First-principles data

crystal & system & method & remark & enthalpy minus the summed enthalpies of the isolated reactants, all at 298 K [kJ mol⁻¹] \\
\hline
product-side complex along the gas-phase abstraction path from Ti(CH₃)Cl₃ + NH₂ to Ti(CH₂)Cl₃ + NH₃ & doublet spin state & PBE0-D3(BJ)//ωB97X-D3(BJ) & not checked against measurements & -95.1 \\